A (110) slab of NaSnF2Cl [P2_1/m] (10.0 Å film) was studied in DFT-LDA, where its computed smallest valence-to-conduction band gap at the same k-point equals 3.733 eV.
Within GGA-PBEsol, a neutral Fe vacancy in NdFe4P12 [Im-3] (34-atom cell) is found to have a N(E) within ~0.4 eV of EF of 0.466 states/eV per atom, a spin polarization near the Fermi level of 58.09 %, a cell spin magnetic moment of 6.062 Bohr magnetons and a largest atomic spin magnetic moment of 2.929 Bohr magnetons.
A (100) slab of ZrS (about 9 Å thick, with Te for the outermost S) was studied in HSE06 hybrid DFT, where its N(E) within ~0.2 eV of EF equals 0.620 states/eV per atom.
Ru2AgAu3O10 [Pmm2] was studied in r2SCAN+D3(BJ), where its average volume per atom equals 15 Å³ per atom.
TiTa4Mo [P-1] was studied in HSE06 hybrid DFT, where its average volume per atom equals 17 Å³ per atom.
Within AM05, Hg_Ga in Sc6Ga2N [Fm-3m] (1 in 8) is found to have a N(E) within ~0.4 eV of EF of 0.838 states/eV per atom.
A (10-11) slab of Sc2Ag2C [R-3m] (11.2 Å film) was studied in MVS (remark: doubtful: the cells may differ in a second way, such as a distortion that only some of them made, so their differences needn't come from the stated change), where its electron work function equals 3.0 eV.
Within HSE06 hybrid DFT, a (100) slab of HgZnSeTe [Pmn2_1] (4.3 Å film) is found to have a computed smallest valence-to-conduction band gap at the same k-point of 2.595 eV.
Within BEEF-vdW, a (10-10) slab of UOs2 [P6_3/mmc] (9.3 Å film) is found to have an electron work function of 4.1 eV.
A (101) slab of Sc3CuAl2 (about 12 Å thick ({310} on the underlying cubic axes), with In for the outermost Al) was studied in HSEsol, where its N(E) within ~0.2 eV of EF equals 0.375 states/eV per atom.
Within rev-vdW-DF2, Ge substituting for C (site 3 of 5) in Nb2Si3C5 [P3m1] (1 in 20) (remark: doubtful: it includes the strain energy of another functional's geometry) is found to have a substitution energy E_sub of 2.8 eV.
Neutral Vac_Si (site 1 of 3) in Ca2CoPt3Si4 [P-4m2] (30-atom cell, from the pure elements) was studied in GGA-PBEsol, where its formation energy equals 1.6 eV.
Within GGA-PBEsol, neutral C_i in TaRu2Pt [P4/mmm] (32-atom cell, from the pure elements) is found to have a formation energy of 0.0 eV.
Neutral In_Cu (site 2 of 2) in ordered Cu3In0.5Ga0.5 [P-6m2] (24-atom cell) was studied in r2SCAN+SOC, where its N(E) within ~0.4 eV of EF equals 0.287 states/eV per atom.
Y2Ir4GaGe3 [P-4m2] was studied in HSE06 hybrid DFT, where its N(E) within ~0.4 eV of EF equals 0.425 states/eV per atom.
NaLi5Te2F2 [I4/mmm] was studied in GGA-PBEsol (remark: doubtful), where its ε(0) equals 39.
Within HSE06 hybrid DFT, a (10-10) slab of Sc3GaO [P6_3/mmc] (15.8 Å film) is found to have a computed Eg of 0.0 eV.
A (100) slab of MgCd2Hg2Se5 [I-4m2] (6.5 Å film) was studied in r2SCAN meta-GGA, where its electron affinity (EA) equals 4.3 eV.
Neutral S_i in BaLaCuS2Se [Cmcm] (36-atom cell, from the pure elements) was studied in DFT-LDA (remark: doubtful: it includes the strain energy of another functional's geometry), where its formation energy equals -0.1 eV.
Within r2SCAN meta-GGA, a (100) slab of TlSe-type In0.5Ga0.5Se (12.1 Å film) is found to have a ⟨dNN⟩ of 2.540 Å, an extent of the slab's atomic coordinates along the surface normal of 10.68 Å and a min. internuclear distance of 2.410 Å.
TaIr2RuSi2 [I4mm] was studied in HISS, where its average volume per atom equals 13 Å³ per atom.
Within r2SCAN meta-GGA, Zr2Mo3Si4 [P2_1/c] is found to have a min. internuclear distance of 2.464 Å.
Within DFT-LDA, Ge_Ga in InGaSSe [C2/m] (1 in 6) (remark: doubtful: it includes the strain energy of another functional's geometry) is found to have a substitution energy E_sub of 1.2 eV.
Within SG4, a (010) slab of Ba2CaWO6 [C2/m] (8.8 Å film) is found to have an electron affinity (EA) of 2.6 eV.
Sr2Ga2Ge [C2/m] was studied in r2SCAN meta-GGA, where its min. internuclear distance equals 2.404 Å.
Within r2SCAN meta-GGA, GaAlIn4P3Sb3 [Pmm2] is found to have a transverse sound velocity vt of the polycrystalline aggregate of 2.519 km/s and an elastic Debye temperature θD of 274.7 K.
Within GGA-PBEsol, CuIn2AsTe2 [I-4m2] is found to have a lowest optical-branch frequency at the BZ center (negative for an imaginary mode) of 40.19 cm-1.
Neutral Vac_Nb (next to 4 Nb and 4 W) in Nb5W [Cmmm] (24-atom cell, W-rich) was studied in OFR2 (remark: doubtful: it includes the strain energy of another functional's geometry), where its formation energy equals 3.8 eV.
Y3Sb2S [P-3m1] was studied in DFT-LDA, where its computed Eg equals 0.0 eV.
Sb_Te in Cs2TeO3 [P3] (1 in 6) was studied in r2SCAN meta-GGA, where its cell length a equals 6.816 Å, its cell length c equals 7.985 Å, its ⟨d⟩ from the doped site to its 3 NNs equals 1.899 Å and its ΔV/V (per-atom volumes) equals 0.476 %.
Neutral Vac_W (14-fold site) in Nb5W4Al [P4/mmm] (40-atom cell) was studied in HSE06 hybrid DFT, where its N(E) within ~0.4 eV of EF equals 0.537 states/eV per atom.
Within r2SCAN meta-GGA, WGe2 [P6_222] is found to have a N(E) within ~0.4 eV of EF of 0.276 states/eV per atom, a Hill-averaged shear modulus GH of 108.6 GPa, a Hill Young's modulus EH of 273.5 GPa, an elastic modulus C11 of 317.6 GPa, an elastic modulus C12 of 84.18 GPa and an elastic modulus C13 of 135.7 GPa.